Simulation summary

Compound & Space group & System & Method & Energy difference ΔE with respect to the Fm$\bar{3}$m ordered configuration [meV per atom] \\
\hline
RbK₂P & P4/mmm, No. 123 & P4/mmm ordered phase, 33% dissimilar pairs & SevenNet-l3i5 (machine-learned potential) & 184.0 \\